LaMg3Ni (space group P21/m) was studied in DFT (r2SCAN), where its rigidity modulus equals 17.4 GPa, its E equals 46.4 GPa, its Poisson ratio (ν) equals 0.33, its D_calc equals 3.96 g/cm3, its inverse volume compressibility equals 45.7 GPa and its AU equals 3.1.
ScRu2Si2 (space group I4/mmm) was studied in DFT (r2SCAN), where its rigidity modulus equals 72.1 GPa, its E equals 190 GPa, its Poisson ratio (ν) equals 0.32, its D_calc equals 6.43 g/cm3, its inverse volume compressibility equals 174 GPa and its AU equals 0.51.
NaV3(PO4)3 (space group Ima2) was studied in r²SCAN+U, where its rigidity modulus equals 62.2 GPa, its E equals 155 GPa, its Poisson ratio (ν) equals 0.25, its D_calc equals 3.40 g/cm3, its inverse volume compressibility equals 103 GPa and its AU equals 0.35.
Within DFT (r2SCAN), TaNbAs2 (space group Imm2) is found to have a rigidity modulus of 101 GPa, an E of 255 GPa, a Poisson ratio (ν) of 0.26, a D_calc of 10.1 g/cm3, an inverse volume compressibility of 178 GPa and an AU of 0.51.
Within DFT (r2SCAN), LaRuIrB2 (space group I-4m2) is found to have a rigidity modulus of 76.3 GPa, an E of 192 GPa, a Poisson ratio (ν) of 0.26, a D_calc of 9.53 g/cm3, an inverse volume compressibility of 126 GPa and an AU of 2.0.
Within DFT (r2SCAN), Ba4Bi3MnO12 (space group Im-3m) is found to have a rigidity modulus of 76.1 GPa, an E of 191 GPa, a Poisson ratio (ν) of 0.26, a D_calc of 7.71 g/cm3, an inverse volume compressibility of 131 GPa and an AU of 0.06.
Within DFT (r2SCAN), Nb2Pt (space group P42/mnm) is found to have a rigidity modulus of 107 GPa, an E of 277 GPa, a Poisson ratio (ν) of 0.30, a D_calc of 12.4 g/cm3, an inverse volume compressibility of 226 GPa and an AU of 0.28.
PoO2 (polonium dioxide) (space group Fm-3m) was studied in DFT (r2SCAN), where its rigidity modulus equals 83.3 GPa, its E equals 217 GPa, its Poisson ratio (ν) equals 0.30, its D_calc equals 9.87 g/cm3, its inverse volume compressibility equals 185 GPa and its AU equals 0.70. Measurements on PoO2 (Fm-3m) find a density of 8.9 g/cm³ (cubic, 298 K).
KMnF3 (potassium manganese fluoride) (space group I4/mcm) was studied in r²SCAN+U, where its rigidity modulus equals 26.3 GPa, its E equals 69.5 GPa, its Poisson ratio (ν) equals 0.32, its D_calc equals 3.42 g/cm3, its inverse volume compressibility equals 64.0 GPa and its AU equals 0.45. As measured, KMnF3 (cubic perovskite, Pm-3m) has a shear modulus of 30.96 GPa (298 K, Hill average of single-crystal elastic constants, ultrasonic pulse) and a Poisson's ratio of 0.294 (298 K, Hill average of single-crystal elastic constants, ultrasonic pulse). As measured, KMnF3 (perovskite, Pm-3m) has a density of 3.42 g/cm³ and a bulk modulus of 64.89 GPa (single crystal, 298 K, adiabatic, ultrasonic pulse).
Within DFT (r2SCAN), Ta5Mo3 (space group P2/m) is found to have a rigidity modulus of 73.8 GPa, an E of 200 GPa, a Poisson ratio (ν) of 0.35, a D_calc of 14.6 g/cm3, an inverse volume compressibility of 228 GPa and an AU of 0.66.
Sc2WO6 (space group P42/mnm) was studied in DFT (r2SCAN), where its rigidity modulus equals 94.1 GPa, its E equals 244 GPa, its Poisson ratio (ν) equals 0.30, its D_calc equals 5.82 g/cm3, its inverse volume compressibility equals 199 GPa and its AU equals 1.6.
Within DFT (r2SCAN), Li5NAt2 (space group Immm) is found to have a rigidity modulus of 12.5 GPa, an E of 31.7 GPa, a Poisson ratio (ν) of 0.27, a D_calc of 4.46 g/cm3, an inverse volume compressibility of 22.3 GPa and an AU of 1.2.
Ni2Zn (space group C2/m) was studied in DFT (r2SCAN), where its rigidity modulus equals 74.8 GPa, its E equals 198 GPa, its Poisson ratio (ν) equals 0.32, its D_calc equals 9.04 g/cm3, its inverse volume compressibility equals 184 GPa and its AU equals 2.1.
Within DFT (r2SCAN), Sc6C2Bi3 (space group I4/mmm) is found to have a rigidity modulus of 44.6 GPa, an E of 112 GPa, a Poisson ratio (ν) of 0.25, a D_calc of 6.37 g/cm3, an inverse volume compressibility of 75.3 GPa and an AU of 0.50.
Within DFT (r2SCAN), La2Ni2Sn (space group Cmmm) is found to have a rigidity modulus of 19.5 GPa, an E of 53.6 GPa, a Poisson ratio (ν) of 0.37, a D_calc of 7.45 g/cm3, an inverse volume compressibility of 70.1 GPa and an AU of 3.1.
Ni3FeSe4 (space group P-43m) was studied in DFT (r2SCAN), where its rigidity modulus equals 19.6 GPa, its E equals 51.2 GPa, its Poisson ratio (ν) equals 0.31, its D_calc equals 5.86 g/cm3, its inverse volume compressibility equals 44.4 GPa and its AU equals 0.19.
GaAl7O12 (space group R-3) was studied in DFT (r2SCAN), where its rigidity modulus equals 155 GPa, its E equals 386 GPa, its Poisson ratio (ν) equals 0.25, its D_calc equals 4.33 g/cm3, its inverse volume compressibility equals 253 GPa and its AU equals 0.16.
BaCaRh2N2 (space group P-4m2) was studied in DFT (r2SCAN), where its rigidity modulus equals 47.9 GPa, its E equals 125 GPa, its Poisson ratio (ν) equals 0.31, its D_calc equals 6.20 g/cm3, its inverse volume compressibility equals 96.9 GPa and its AU equals 2.4.
Within DFT (r2SCAN), CaMg5Ga2 (space group Immm) is found to have a rigidity modulus of 23.1 GPa, an E of 58.7 GPa, a Poisson ratio (ν) of 0.27, a D_calc of 2.71 g/cm3, an inverse volume compressibility of 42.6 GPa and an AU of 2.8.
HfPd5Sn (space group P4/mmm) was studied in DFT (r2SCAN), where its rigidity modulus equals 58.2 GPa, its E equals 155 GPa, its Poisson ratio (ν) equals 0.34, its D_calc equals 11.4 g/cm3, its inverse volume compressibility equals 158 GPa and its AU equals 0.80.
HfTiZn6 (space group P4/mmm) was studied in DFT (r2SCAN), where its rigidity modulus equals 43.3 GPa, its E equals 115 GPa, its Poisson ratio (ν) equals 0.33, its D_calc equals 8.39 g/cm3, its inverse volume compressibility equals 111 GPa and its AU equals 4.4.
Within DFT (r2SCAN), CaNi4As2 (space group P42/mnm) is found to have a rigidity modulus of 65.6 GPa, an E of 171 GPa, a Poisson ratio (ν) of 0.30, a D_calc of 7.22 g/cm3, an inverse volume compressibility of 141 GPa and an AU of 0.29.
Sc3Mg2 (space group P4/mmm) was studied in DFT (r2SCAN), where its rigidity modulus equals 27.6 GPa, its E equals 70.5 GPa, its Poisson ratio (ν) equals 0.28, its D_calc equals 2.57 g/cm3, its inverse volume compressibility equals 52.9 GPa and its AU equals 6.8.
Within DFT (r2SCAN), Mn2Co (space group Imma) is found to have a rigidity modulus of 85.4 GPa, an E of 208 GPa, a Poisson ratio (ν) of 0.22, a D_calc of 7.43 g/cm3, an inverse volume compressibility of 123 GPa and an AU of 1.2.
Within DFT (r2SCAN), ErPdSn (space group Pnma) is found to have a rigidity modulus of 40.5 GPa, an E of 108 GPa, a Poisson ratio (ν) of 0.33, a D_calc of 10.1 g/cm3, an inverse volume compressibility of 103 GPa and an AU of 0.36.
Within DFT (r2SCAN), Zr4As3P (space group P-3m1) is found to have a rigidity modulus of 76.3 GPa, an E of 192 GPa, a Poisson ratio (ν) of 0.26, a D_calc of 6.45 g/cm3, an inverse volume compressibility of 130 GPa and an AU of 0.69.
Within DFT (r2SCAN), H-type La2Si2O7 (space group P-1) is found to have a rigidity modulus of 45.6 GPa, an E of 117 GPa, a Poisson ratio (ν) of 0.28, a D_calc of 5.09 g/cm3, an inverse volume compressibility of 80.3 GPa and an AU of 1.4. As measured, La2Si2O7 (monoclinic, P21/c) has a density of 4.85 g/cm³.
NiCoCrO4 (space group P4122) was studied in r²SCAN+U, where its rigidity modulus equals 55.8 GPa, its E equals 153 GPa, its Poisson ratio (ν) equals 0.38, its D_calc equals 5.50 g/cm3, its inverse volume compressibility equals 206 GPa and its AU equals 2.3.
WNi6Pd (space group P4/mmm) was studied in DFT (r2SCAN), where its rigidity modulus equals 98.6 GPa, its E equals 259 GPa, its Poisson ratio (ν) equals 0.31, its D_calc equals 11.5 g/cm3, its inverse volume compressibility equals 228 GPa and its AU equals 0.60.
ScRh3In2 (space group P-3m1) was studied in DFT (r2SCAN), where its rigidity modulus equals 65.8 GPa, its E equals 175 GPa, its Poisson ratio (ν) equals 0.33, its D_calc equals 9.86 g/cm3, its inverse volume compressibility equals 167 GPa and its AU equals 0.59.
Within DFT (r2SCAN), cubic BaF2 (space group Fm-3m) is found to have a rigidity modulus of 25.6 GPa, an E of 67.5 GPa, a Poisson ratio (ν) of 0.32, a D_calc of 4.90 g/cm3, an inverse volume compressibility of 61.1 GPa and an AU of 0.00. In experiments on BaF2 (Fm-3m), the shear modulus is 25.5 GPa (298 K, Hill average of single-crystal elastic constants, ultrasonic), the Young's modulus is 65.6 GPa (295 K, Hill average of single-crystal elastic constants), the Poisson's ratio is 0.31 (cubic, polycrystal, 293 K), the density is 4.9 g/cm³ (CaF2 type, powder, 300 K, X-ray diffraction) and the bulk modulus is 57.6 GPa.
ScZrFeSi2 (space group C2/m) was studied in DFT (r2SCAN), where its rigidity modulus equals 86.4 GPa, its E equals 211 GPa, its Poisson ratio (ν) equals 0.22, its D_calc equals 5.01 g/cm3, its inverse volume compressibility equals 127 GPa and its AU equals 0.18.